DFT results

- Hf2Pd2Ni2ZnGa (space group P-4m2), superlattice with a 2 + 2 repeat: DFT-PBEsol electronic DOS in a window of about ±0.4 eV centered on the Fermi energy 0.599 states/eV per atom
- CaLaCuSe3 (space group P21/m): DFT-PBEsol conduction-band effective mass 0.56 m₀
- rutile-type calcium chloride: DFT-PBEsol density 2.211 g/cc, nearest-neighbor distance averaged over all atoms 2.720 Å, unit-cell parameter a 6.347 Å, c lattice constant 4.139 Å, average distance from Cl to its 3 nearest neighbors 2.721 Å; vs measured: CaCl2 (Pnnm): density 2.15 g/cm³ (given as specific gravity)
- AgCu2I4 (space group P-42m): hybrid DFT (HSE06) (remark: doubtful: it includes the strain energy of another functional's geometry) formation enthalpy -0.36 eV per atom